Simulation summary

Calculations on MgBe2Te3 [Cc] with r²SCAN+rVV10 shifted to the HSE06 gap yield an onset of direct absorption at 1 per μm of 3.79 eV, a calculated onset above band gap of 1.03 eV, an onset of direct absorption at 10 per μm of 4.31 eV, a direct absorption at 589 nm of 0.00 per μm and an efficiency of an ideal solar cell 0.5 μm thick by direct absorption of 0.5 %. With r²SCAN shifted to the HSE06 gap, we obtain for Sr2GdSbO6 [P21/c] an onset of direct absorption at 1 per μm of 5.86 eV, a calculated onset above band gap of 0.25 eV, an onset of direct absorption at 10 per μm of 6.16 eV, a direct absorption at 589 nm of 0.00 per μm and an efficiency of an ideal solar cell 0.5 μm thick by direct absorption of 0.0 %. With r²SCAN shifted to the HSE06 gap, we obtain for K2MgO2 [Ibam] an onset of direct absorption at 1 per μm of 4.72 eV, a calculated onset above band gap of 0.48 eV, an onset of direct absorption at 10 per μm of 5.42 eV, a direct absorption at 589 nm of 0.00 per μm and an efficiency of an ideal solar cell 0.5 μm thick by direct absorption of 0.0 %. With r²SCAN shifted to the HSE06 gap, we obtain for Li2AcInS4 [I-42m] an onset of direct absorption at 1 per μm of 3.92 eV, a calculated onset above band gap of 0.46 eV, an onset of direct absorption at 10 per μm of 4.07 eV, a direct absorption at 589 nm of 0.00 per μm and an efficiency of an ideal solar cell 0.5 μm thick by direct absorption of 0.1 %. Calculations on C11H12ClF3N2O2RuS [P-1] with r²SCAN+rVV10 shifted to the HSE06 gap yield an onset of direct absorption at 1 per μm of 4.13 eV, a calculated onset above band gap of 0.06 eV, an onset of direct absorption at 10 per μm of 4.56 eV, a direct absorption at 589 nm of 0.00 per μm and an efficiency of an ideal solar cell 0.5 μm thick by direct absorption of 0.0 %. Calculations on C6H4Cl2CoN2 [Pnma] with r²SCAN+rVV10 shifted to the HSE06 gap yield an onset of direct absorption at 1 per μm of 3.85 eV, a calculated onset above band gap of 0.26 eV, an onset of direct absorption at 10 per μm of 5.58 eV, a direct absorption at 589 nm of 0.00 per μm and an efficiency of an ideal solar cell 0.5 μm thick by direct absorption of 0.1 %. With r²SCAN+rVV10 shifted to the HSE06 gap, we obtain for C12H14MgN4O10 [P-1] an onset of direct absorption at 1 per μm of 4.91 eV, a calculated onset above band gap of 0.21 eV, an onset of direct absorption at 10 per μm of 4.98 eV, a direct absorption at 589 nm of 0.00 per μm and an efficiency of an ideal solar cell 0.5 μm thick by direct absorption of 0.0 %. With r²SCAN+rVV10 shifted to the HSE06 gap, we obtain for CsCuAl2Br8 [P-3] an onset of direct absorption at 1 per μm of 5.17 eV, a calculated onset above band gap of 1.25 eV, an onset of direct absorption at 10 per μm of 5.32 eV, a direct absorption at 589 nm of 0.00 per μm and an efficiency of an ideal solar cell 0.5 μm thick by direct absorption of 0.0 %.